{"formula": "quartz-type GeO₂", "case": "defect pair of an oxygen-site vacancy and a nitrogen-for-oxygen substitution", "xc": "HSE", "remark": "N_O–v_O(+2) has rearranged away from the named sites; a lower state of N_O–v_O(+2) may be missing; shallow levels aren't counted", "highest stable charge state q_max [e]": 2}
{"formula": "monoclinic HfO2", "sg": "P21/c", "case": "Sn on Hf's site next to interstitial H", "xc": "HSE", "remark": "shallow levels aren't counted", "highest stable charge state q_max [e]": 1, "lowest stable q [e]": -3}
{"formula": "alpha-Al2O3", "sg": "R-3c", "case": "Ga on Al's site next to Zn on Al's site", "xc": "HSE", "remark": "shallow levels aren't counted", "highest stable charge state q_max [e]": 1}
{"formula": "ordered Hf₀.₅Zr₀.₅O₂", "sg": "Pc", "case": "defect pair of a tantalum-for-hafnium substitution and a silicon-for-hafnium substitution, ordered alloy", "xc": "HSE", "remark": "shallow levels aren't counted", "highest stable charge state q_max [e]": 2}
{"formula": "zinc-blende AlAs", "sg": "F-43m", "case": "O on As's site next to a vacancy of As", "xc": "HSE", "remark": "the host may rearrange around O_As–v_As(+2); O_As–v_As can rearrange into a lower defect; shallow levels aren't counted", "highest stable charge state q_max [e]": 2}
{"formula": "Si", "case": "defect pair of substitutional antimony and substitutional gold", "xc": "HSE", "remark": "shallow levels aren't counted", "highest stable charge state q_max [e]": 1, "lowest stable q [e]": -1}
{"formula": "monoclinic ZrO₂", "case": "defect pair of an yttrium-for-zirconium substitution and a carbon-for-oxygen substitution", "xc": "HSE", "remark": "C_O–Y_Zr(+5) may not be converged; shallow levels aren't counted", "highest stable charge state q_max [e]": 5}
{"formula": "β-Si₃N₄", "case": "defect pair of a carbon-for-silicon substitution and a boron-for-silicon substitution", "xc": "HSE", "remark": "shallow levels aren't counted", "highest stable charge state q_max [e]": 1}
{"formula": "GaN", "case": "defect pair of lithium in an interstitial position and a lithium-for-gallium substitution", "xc": "HSE", "remark": "shallow levels aren't counted", "highest stable charge state q_max [e]": 1, "lowest stable q [e]": -1}
{"formula": "beta-Ga₂O₃", "case": "defect pair of a titanium-for-gallium substitution and a chlorine-for-oxygen substitution", "xc": "HSE", "remark": "shallow levels aren't counted", "highest stable charge state q_max [e]": 2, "lowest stable q [e]": 1}
{"formula": "4H-SiC", "case": "defect pair of fluorine in an interstitial position and an arsenic-for-silicon substitution", "xc": "HSE", "remark": "shallow levels aren't counted", "highest stable charge state q_max [e]": 2, "lowest stable q [e]": 0}
{"formula": "α-quartz SiO2", "sg": "P3221", "case": "S on O's site next to interstitial Li", "xc": "HSE", "remark": "S_O–Li_i(+1) is lower with its parts further apart; shallow levels aren't counted", "highest stable charge state q_max [e]": 1}